Relaxed structures from a DFT study of interstitial Ar at the 90° Shockley partial in Si (Fd-3m)

They can include metastable forms and reference structures, such as a clean host or a free molecule. Learned potentials proposed many of the starting structures, and made any amorphous part.

The defect in the dipole's cell (ArSi576, charge +1, net moment 1 μB), relaxed in r2SCAN:
577
Lattice="18.8433 -18.9121 -0.0004 21.0148 18.9121 -0.0003 0 0 15.3992" pbc="T T T"
Si 16.45 -12.995 0.044
Si 23.088 -12.986 0.045
Si 18.667 -12.207 0.04
Si 25.259 -12.146 0.04
Si 11.924 -9.864 0.028
Si 18.632 -9.847 -0.001
Si 7.475 -6.655 0.047
Si 9.706 -5.794 0.043
Si 31.832 -2.887 0.047
Si 35.811 0.447 0.012
Si 30.681 5.845 0.001
Si 32.933 6.644 0.033
Si 26.248 9.058 -0.001
Si 28.486 9.861 0.025
Si 15.172 12.183 0.033
Si 21.769 12.199 0.029
Si 17.377 12.922 0.001
Si 23.981 12.992 0.042
Si 17.325 15.251 0.005
Si 21.019 -16.152 0.095
Si 16.549 -15.353 0.09
Si 9.699 -3.377 0.066
Si 5.085 -2.749 0.103
Si 35.336 2.772 0.083
Si 8.646 2.901 0.13
Si 4.35 3.573 0.1
Si 23.894 15.35 0.081
Si 19.476 16.113 0.067
Si 31.552 -0.606 0.151
Si 38.052 -0.435 0.174
Si 2.519 0.405 0.177
Si 4.768 -0.393 0.254
Si 9.094 0.623 0.529
Si 11.358 0.631 1.426
Si 15.73 -0.4 1.695
Si 28.684 -0.442 1.728
Si 24.614 0.404 1.727
Si 19.878 -3.554 1.834
Si 26.429 -3.555 1.841
Si 13.144 -3.48 1.825
Si 15.441 -2.747 1.823
Si 22.112 -2.745 1.83
Si 22.364 -0.393 1.768
Si 17.987 0.392 1.761
Si 18.268 2.741 1.821
Si 24.931 2.748 1.837
Si 11.771 2.914 1.786
Si 20.503 3.543 1.835
Si 27.225 3.49 1.844
Si 13.984 3.6 1.806
Si 14.047 5.94 1.845
Si 15.264 -9.885 1.926
Si 21.945 -9.842 1.921
Si 28.531 -9.772 1.871
Si 17.501 -9.085 1.917
Si 24.141 -9.029 1.914
Si 17.539 -6.715 1.878
Si 24.158 -6.683 1.879
Si 30.762 -6.736 1.87
Si 13.08 -5.862 1.878
Si 19.773 -5.916 1.872
Si 26.363 -5.9 1.863
Si 28.639 -2.808 1.852
Si 20.621 5.901 1.87
Si 27.312 5.869 1.887
Si 29.57 6.637 1.946
Si 16.253 6.705 1.867
Si 22.852 6.696 1.881
Si 9.691 6.819 1.864
Si 16.28 9.05 1.904
Si 22.897 9.057 1.916
Si 11.917 9.848 1.869
Si 18.485 9.833 1.913
Si 25.126 9.846 1.929
Si 18.465 12.182 1.949
Si 17.709 -16.147 2.011
Si 19.906 -15.351 2.012
Si 19.789 -12.995 1.967
Si 15.269 -12.274 1.961
Si 21.986 -12.196 1.963
Si 10.806 -9.036 1.951
Si 10.825 -6.63 1.956
Si 6.323 -5.887 1.978
Si 32.948 -5.892 1.963
Si 6.257 -3.515 2.016
Si 32.901 -3.518 2.023
Si 35.176 -2.911 1.978
Si 8.475 -2.65 2.027
Si 35.716 -0.641 2
Si 31.621 2.669 1.969
Si 5.447 2.773 2.035
Si 34.031 3.364 1.994
Si 7.573 3.672 2.042
Si 34.038 5.79 1.967
Si 7.513 6.006 1.97
Si 29.596 9.037 1.951
Si 25.113 12.215 1.964
Si 20.66 12.981 1.962
Si 20.574 15.335 2.005
Si 22.764 16.141 2.015
Si 1.472 -0.409 2.097
Si 30.806 0.396 2.136
Si 39.095 0.411 2.104
Si 5.825 0.426 2.205
Si 8.1 -0.311 2.389
Ar 33.428 0.049 2.785
Si 12.369 -0.306 3.42
Si 14.659 0.404 3.595
Si 12.025 -2.65 3.741
Si 19.054 -0.406 3.695
Si 25.503 -0.4 3.72
Si 21.303 0.403 3.708
Si 27.694 0.371 3.664
Si 14.986 2.749 3.723
Si 17.207 3.538 3.749
Si 10.772 3.766 3.736
Si 18.627 -9.854 3.846
Si 25.222 -9.821 3.842
Si 14.155 -9.068 3.845
Si 20.841 -9.059 3.84
Si 27.418 -9.043 3.797
Si 14.189 -6.683 3.806
Si 20.863 -6.703 3.803
Si 27.415 -6.724 3.784
Si 29.633 -6.041 3.78
Si 16.441 -5.914 3.797
Si 23.074 -5.9 3.799
Si 29.628 -3.737 3.765
Si 16.539 -3.549 3.754
Si 23.158 -3.548 3.765
Si 18.797 -2.76 3.757
Si 25.368 -2.757 3.76
Si 28.271 2.686 3.812
Si 21.581 2.753 3.76
Si 23.837 3.548 3.769
Si 17.315 5.895 3.787
Si 23.953 5.909 3.804
Si 10.778 6.072 3.776
Si 19.532 6.688 3.8
Si 26.205 6.682 3.818
Si 12.995 6.751 3.773
Si 19.575 9.044 3.836
Si 13 9.074 3.794
Si 21.788 9.84 3.847
Si 15.196 9.851 3.827
Si 21.017 -16.154 3.947
Si 16.555 -15.361 3.919
Si 16.45 -13.004 3.887
Si 23.085 -12.991 3.894
Si 18.665 -12.212 3.884
Si 25.256 -12.154 3.888
Si 11.918 -9.872 3.871
Si 7.476 -6.656 3.897
Si 9.707 -5.794 3.893
Si 9.701 -3.377 3.916
Si 35.365 2.717 3.903
Si 30.607 3.429 3.943
Si 4.348 3.57 3.95
Si 30.666 5.826 3.904
Si 32.92 6.633 3.887
Si 26.247 9.059 3.851
Si 28.486 9.859 3.879
Si 15.176 12.191 3.874
Si 21.77 12.198 3.886
Si 17.378 12.947 3.898
Si 23.981 12.992 3.895
Si 23.895 15.352 3.938
Si 31.731 -2.812 3.958
Si 5.086 -2.749 3.954
Si 2.516 0.404 4.04
Si 8.648 2.903 3.979
Si 17.322 15.283 3.964
Si 19.486 16.129 3.954
Si 4.766 -0.392 4.107
Si 38.169 -0.411 4.1
Si 35.974 0.401 4.119
Si 31.001 -0.588 4.365
Si 9.099 0.625 4.378
Si 11.361 0.632 5.275
Si 28.86 -0.65 5.39
Si 15.729 -0.4 5.547
Si 17.986 0.39 5.617
Si 11.771 2.916 5.636
Si 28.517 -9.789 5.72
Si 30.732 -6.775 5.713
Si 17.546 -6.703 5.729
Si 24.139 -6.71 5.727
Si 13.081 -5.864 5.727
Si 19.776 -5.911 5.726
Si 26.342 -5.949 5.709
Si 19.874 -3.552 5.692
Si 26.373 -3.621 5.686
Si 13.145 -3.481 5.674
Si 28.576 -2.944 5.672
Si 15.441 -2.748 5.673
Si 22.104 -2.746 5.693
Si 22.311 -0.392 5.665
Si 24.53 0.422 5.66
Si 18.267 2.74 5.672
Si 24.906 2.76 5.709
Si 20.502 3.543 5.69
Si 27.194 3.52 5.733
Si 13.983 3.602 5.655
Si 14.046 5.942 5.694
Si 20.62 5.9 5.722
Si 16.25 6.709 5.713
Si 22.851 6.695 5.734
Si 9.685 6.807 5.713
Si 16.277 9.055 5.749
Si 11.9 9.82 5.717
Si 13.086 -13.041 5.805
Si 19.784 -12.997 5.816
Si 15.31 -12.224 5.806
Si 21.981 -12.203 5.812
Si 15.285 -9.853 5.774
Si 21.936 -9.852 5.77
Si 17.516 -9.066 5.766
Si 10.808 -9.039 5.8
Si 24.13 -9.048 5.763
Si 10.826 -6.631 5.805
Si 32.907 -5.957 5.794
Si 6.325 -5.887 5.828
Si 32.846 -3.62 5.846
Si 34.999 -2.785 5.841
Si 31.929 2.674 5.836
Si 34.174 3.493 5.828
Si 27.301 5.889 5.754
Si 7.507 5.999 5.82
Si 29.562 6.65 5.82
Si 29.595 9.046 5.811
Si 22.897 9.056 5.769
Si 18.485 9.829 5.769
Si 25.127 9.846 5.781
Si 18.468 12.175 5.817
Si 25.115 12.215 5.815
Si 20.661 12.983 5.819
Si 17.704 -16.15 5.864
Si 19.9 -15.35 5.861
Si 6.26 -3.515 5.866
Si 8.477 -2.65 5.876
Si 34.63 -0.44 5.925
Si 5.446 2.77 5.886
Si 7.571 3.667 5.891
Si 20.581 15.337 5.873
Si 22.77 16.144 5.877
Si 1.503 -0.405 5.985
Si 39.143 0.422 6.024
Si 32.281 0.327 6.094
Si 5.83 0.425 6.055
Si 8.103 -0.311 6.237
Si 12.368 -0.306 7.27
Si 27.967 0.322 7.371
Si 14.656 0.406 7.446
Si 25.687 -0.4 7.505
Si 27.418 -9.047 7.65
Si 27.417 -6.728 7.636
Si 29.637 -6.051 7.633
Si 16.443 -5.911 7.649
Si 23.085 -5.894 7.65
Si 29.638 -3.748 7.604
Si 16.537 -3.547 7.608
Si 23.176 -3.538 7.619
Si 18.794 -2.758 7.615
Si 25.394 -2.748 7.604
Si 12.026 -2.65 7.59
Si 19.035 -0.405 7.564
Si 21.274 0.406 7.591
Si 28.363 2.664 7.609
Si 14.983 2.751 7.573
Si 21.573 2.754 7.62
Si 17.203 3.538 7.597
Si 23.827 3.556 7.637
Si 10.77 3.763 7.587
Si 17.312 5.895 7.634
Si 10.775 6.069 7.627
Si 12.993 6.748 7.624
Si 12.996 9.069 7.644
Si 16.452 -12.998 7.738
Si 23.084 -12.99 7.744
Si 18.667 -12.209 7.735
Si 25.255 -12.154 7.739
Si 11.925 -9.864 7.721
Si 18.631 -9.849 7.697
Si 25.221 -9.822 7.693
Si 14.163 -9.06 7.695
Si 20.845 -9.055 7.691
Si 7.477 -6.652 7.75
Si 14.191 -6.678 7.658
Si 20.872 -6.697 7.655
Si 9.709 -5.793 7.742
Si 30.708 3.379 7.745
Si 30.703 5.795 7.734
Si 23.949 5.915 7.663
Si 32.942 6.646 7.73
Si 19.53 6.686 7.65
Si 26.2 6.691 7.681
Si 19.575 9.039 7.687
Si 26.247 9.066 7.708
Si 15.192 9.845 7.675
Si 21.787 9.84 7.697
Si 28.486 9.866 7.734
Si 15.164 12.181 7.713
Si 21.772 12.197 7.737
Si 17.347 12.989 7.724
Si 23.984 12.992 7.746
Si 21.02 -16.152 7.797
Si 16.554 -15.358 7.775
Si 9.703 -3.376 7.765
Si 31.769 -2.875 7.792
Si 5.091 -2.748 7.806
Si 35.683 0.386 7.849
Si 35.355 2.744 7.769
Si 8.645 2.901 7.83
Si 4.349 3.572 7.8
Si 17.258 15.341 7.764
Si 23.901 15.349 7.79
Si 19.437 16.149 7.78
Si 37.958 -0.409 7.866
Si 2.554 0.412 7.903
Si 4.791 -0.391 7.967
Si 31.329 -0.592 8.151
Si 9.095 0.624 8.229
Si 11.359 0.631 9.126
Si 29.073 -0.603 9.176
Si 15.719 -0.398 9.402
Si 26.43 -3.579 9.528
Si 13.143 -3.479 9.525
Si 19.886 -3.547 9.542
Si 28.65 -2.888 9.509
Si 15.438 -2.746 9.526
Si 22.12 -2.74 9.542
Si 22.389 -0.391 9.49
Si 17.97 0.395 9.476
Si 24.651 0.403 9.457
Si 18.258 2.744 9.525
Si 24.951 2.749 9.54
Si 11.77 2.915 9.486
Si 20.492 3.544 9.543
Si 27.255 3.486 9.547
Si 13.982 3.603 9.507
Si 14.043 5.943 9.547
Si 15.291 -9.845 9.625
Si 21.944 -9.844 9.621
Si 28.517 -9.792 9.573
Si 17.522 -9.06 9.617
Si 10.811 -9.034 9.648
Si 24.14 -9.035 9.614
Si 30.734 -6.781 9.568
Si 17.552 -6.698 9.58
Si 24.161 -6.691 9.578
Si 32.916 -5.978 9.648
Si 13.082 -5.861 9.578
Si 19.784 -5.906 9.576
Si 26.367 -5.918 9.558
Si 20.617 5.899 9.572
Si 27.325 5.866 9.588
Si 29.585 6.631 9.649
Si 16.25 6.705 9.562
Si 22.845 6.701 9.587
Si 9.683 6.805 9.565
Si 16.277 9.048 9.594
Si 22.896 9.06 9.619
Si 11.9 9.816 9.571
Si 18.477 9.841 9.607
Si 25.124 9.852 9.632
Si 18.452 12.193 9.639
Si 17.704 -16.148 9.706
Si 19.899 -15.349 9.71
Si 13.09 -13.023 9.662
Si 19.788 -12.994 9.666
Si 15.317 -12.216 9.658
Si 21.985 -12.198 9.663
Si 10.827 -6.628 9.655
Si 6.325 -5.881 9.678
Si 32.861 -3.646 9.7
Si 6.263 -3.512 9.716
Si 34.999 -2.772 9.693
Si 8.481 -2.65 9.728
Si 31.954 2.66 9.695
Si 5.444 2.77 9.738
Si 34.178 3.518 9.684
Si 7.569 3.667 9.744
Si 7.506 5.998 9.671
Si 29.604 9.035 9.652
Si 25.116 12.219 9.665
Si 20.65 12.991 9.657
Si 20.558 15.346 9.694
Si 22.753 16.146 9.71
Si 1.446 -0.406 9.784
Si 34.642 -0.423 9.809
Si 39.058 0.407 9.769
Si 5.838 0.427 9.915
Si 32.361 0.321 10.006
Si 8.109 -0.311 10.096
Si 12.362 -0.306 11.123
Si 28.08 0.31 11.211
Si 25.765 -0.394 11.344
Si 14.648 0.406 11.299
Si 12.023 -2.65 11.443
Si 25.427 -2.734 11.449
Si 19.06 -0.403 11.399
Si 21.314 0.403 11.413
Si 14.981 2.751 11.425
Si 10.771 3.764 11.438
Si 18.638 -9.843 11.547
Si 25.224 -9.818 11.544
Si 14.166 -9.054 11.545
Si 20.852 -9.049 11.542
Si 27.421 -9.039 11.5
Si 14.194 -6.673 11.508
Si 20.882 -6.69 11.505
Si 27.426 -6.717 11.487
Si 29.645 -6.035 11.485
Si 16.446 -5.907 11.499
Si 23.098 -5.884 11.499
Si 29.657 -3.728 11.459
Si 16.541 -3.544 11.456
Si 23.201 -3.529 11.465
Si 18.8 -2.755 11.461
Si 28.387 2.662 11.46
Si 21.585 2.754 11.458
Si 17.199 3.543 11.452
Si 23.842 3.548 11.462
Si 17.309 5.9 11.487
Si 23.955 5.909 11.501
Si 10.775 6.07 11.479
Si 19.528 6.688 11.496
Si 26.206 6.684 11.509
Si 12.991 6.752 11.479
Si 19.573 9.04 11.523
Si 12.994 9.074 11.502
Si 26.249 9.061 11.547
Si 15.198 9.829 11.525
Si 21.784 9.843 11.544
Si 21.01 -16.153 11.645
Si 16.564 -15.352 11.624
Si 16.46 -12.991 11.589
Si 23.082 -12.989 11.595
Si 18.674 -12.203 11.585
Si 25.254 -12.152 11.59
Si 11.927 -9.852 11.573
Si 7.477 -6.651 11.594
Si 9.709 -5.795 11.593
Si 9.702 -3.379 11.617
Si 31.797 -2.879 11.642
Si 5.086 -2.747 11.65
Si 35.37 2.755 11.615
Si 30.722 3.391 11.587
Si 30.711 5.806 11.581
Si 32.946 6.663 11.581
Si 28.486 9.868 11.569
Si 15.176 12.158 11.559
Si 21.767 12.201 11.575
Si 17.356 12.977 11.566
Si 23.979 12.996 11.591
Si 17.273 15.326 11.597
Si 23.895 15.354 11.626
Si 19.447 16.144 11.621
Si 38.015 -0.407 11.693
Si 2.502 0.404 11.72
Si 35.783 0.408 11.66
Si 8.647 2.902 11.681
Si 4.343 3.57 11.651
Si 4.758 -0.392 11.803
Si 31.388 -0.593 12.019
Si 9.1 0.625 12.084
Si 11.359 0.633 12.98
Si 29.143 -0.589 13.084
Si 15.726 -0.399 13.245
Si 22.399 -0.389 13.327
Si 17.982 0.394 13.311
Si 24.664 0.404 13.28
Si 11.771 2.916 13.338
Si 28.517 -9.784 13.424
Si 30.729 -6.756 13.432
Si 17.555 -6.694 13.428
Si 24.168 -6.684 13.429
Si 13.082 -5.862 13.429
Si 19.787 -5.902 13.424
Si 26.376 -5.906 13.41
Si 26.448 -3.566 13.381
Si 13.144 -3.48 13.375
Si 19.892 -3.544 13.387
Si 28.669 -2.866 13.369
Si 15.439 -2.746 13.374
Si 22.129 -2.737 13.383
Si 18.267 2.743 13.37
Si 24.94 2.752 13.377
Si 20.502 3.546 13.384
Si 27.229 3.5 13.368
Si 13.982 3.603 13.358
Si 14.045 5.942 13.397
Si 20.619 5.903 13.418
Si 27.315 5.876 13.427
Si 16.249 6.71 13.419
Si 22.851 6.696 13.429
Si 9.684 6.81 13.415
Si 11.896 9.834 13.427
Si 13.098 -13.004 13.51
Si 19.784 -12.996 13.519
Si 15.324 -12.208 13.508
Si 21.983 -12.197 13.515
Si 15.294 -9.839 13.475
Si 21.946 -9.842 13.472
Si 17.525 -9.056 13.467
Si 10.81 -9.035 13.502
Si 24.143 -9.03 13.465
Si 10.827 -6.63 13.507
Si 32.93 -6.004 13.492
Si 6.323 -5.887 13.525
Si 32.889 -3.685 13.529
Si 35.026 -2.812 13.531
Si 31.969 2.702 13.54
Si 34.192 3.543 13.526
Si 7.507 6 13.521
Si 29.568 6.659 13.475
Si 16.276 9.055 13.455
Si 22.896 9.058 13.464
Si 29.597 9.052 13.491
Si 18.485 9.823 13.451
Si 25.126 9.846 13.477
Si 18.469 12.166 13.471
Si 25.113 12.215 13.51
Si 20.658 12.984 13.505
Si 20.577 15.339 13.529
Si 17.692 -16.149 13.567
Si 19.894 -15.352 13.566
Si 6.256 -3.515 13.564
Si 8.475 -2.651 13.576
Si 34.755 -0.459 13.565
Si 1.458 -0.409 13.645
Si 39.077 0.409 13.616
Si 5.444 2.77 13.584
Si 7.569 3.669 13.592
Si 22.766 16.143 13.557
Si 32.561 0.398 13.747
Si 5.822 0.424 13.752
Si 8.097 -0.312 13.937
Si 12.368 -0.306 14.972
Si 28.037 0.347 15.042
Si 14.657 0.405 15.146
Si 19.055 -0.404 15.24
Si 25.735 -0.391 15.189
Si 21.305 0.404 15.246
Si 27.43 -6.701 15.343
Si 16.443 -5.911 15.347
Si 23.093 -5.885 15.347
Si 29.655 -3.667 15.342
Si 16.54 -3.547 15.304
Si 23.196 -3.529 15.312
Si 18.798 -2.757 15.305
Si 25.42 -2.734 15.298
Si 12.023 -2.65 15.291
Si 14.986 2.75 15.273
Si 28.332 2.694 15.287
Si 21.585 2.754 15.306
Si 17.206 3.539 15.298
Si 23.843 3.546 15.311
Si 10.77 3.765 15.288
Si 17.314 5.896 15.336
Si 10.776 6.071 15.327
Si 19.532 6.689 15.348
Si 12.993 6.75 15.326
Si 12.998 9.072 15.347
Si 25.23 -9.81 15.394
Si 14.16 -9.062 15.397
Si 20.848 -9.051 15.391
Si 27.426 -9.026 15.352
Si 14.191 -6.679 15.359
Si 20.878 -6.693 15.353
Si 29.644 -5.988 15.354
Si 30.632 3.456 15.375
Si 23.955 5.908 15.35
Si 26.207 6.679 15.361
Si 19.574 9.045 15.38
Si 15.194 9.845 15.389
Si 21.788 9.841 15.394
